Simulation summary

We ran LAK on r2SCAN geometries on an O atom (bonded to 2 In, 1 Ga and 1 Zn; 2.92 Å from the defect) at an O vacancy holding two H (charge 0; as two H on metals; the missing O was bonded to 2 Ga and 1 Zn; nearest metals Ga at 1.9 Å, Zn at 2.1 Å, Ga at 2.2 Å, In at 3.4 Å and Ga at 3.7 Å) in a-InGaZnO4 at a low density of 5.24 g/cm³ (remark: such values missed their lab check; a learned potential made the glass) and found that its quadrupole coupling C_Q of ¹⁷O is 2.33 MHz.
When an O atom (bonded to 3 In; 3.71 Å from the defect) at an O vacancy (charge +2; the missing O was bonded to 3 In and 1 Zn; nearest metals Zn at 2.5 Å, In at 2.6 Å, In at 2.7 Å, In at 2.7 Å and In at 3.0 Å) in amorphous indium zinc oxide with an atomic In:Zn ratio of 5:1 is calculated with LAK on r2SCAN geometries (remark: such values missed their lab check; a learned potential made the glass), the quadrupole coupling C_Q of ¹⁷O is 5.67 MHz.
We ran r²SCAN on an O atom (bonded to 2 In, 1 Ga and 1 Zn; 3.54 Å from the defect) at an O vacancy holding one H (charge -1; as H on metal; the missing O was bonded to 1 In and 3 Zn; nearest metals Ga at 1.5 Å, In at 1.8 Å, Zn at 2.5 Å, Zn at 2.6 Å and Zn at 3.3 Å) in amorphous indium gallium zinc oxide with an atomic ratio of In:Ga:Zn = 1:1:4 (remark: such values missed their lab check; a learned potential made the glass; metals trap two of the electrons, and in HSE06 such forms are almost never as stable as charge +1) and found that its quadrupole coupling C_Q of ¹⁷O is 2.70 MHz and its field-gradient asymmetry η is 0.71.
We ran r²SCAN on an O atom (neighbours Ga at 1.83 Å (which has 4 O), Zn at 1.95 Å (4 O), Zn at 1.98 Å (4 O); 2.85 Å from the defect) at an O vacancy holding one H (charge -1; as H on metal; the missing O was bonded to 1 In, 2 Ga and 1 Zn; nearest metals Zn at 1.5 Å, Ga at 1.8 Å, Ga at 2.1 Å, Zn at 2.6 Å and In at 3.6 Å) in amorphous In-Ga-Zn oxide (In:Ga:Zn = 2:3:1) (remark: such values missed their lab check; a learned potential made the glass; metals trap two of the electrons, and in HSE06 such forms are almost never as stable as charge +1) and found that its quadrupole coupling C_Q of ¹⁷O is 5.27 MHz and its field-gradient asymmetry η is 0.21.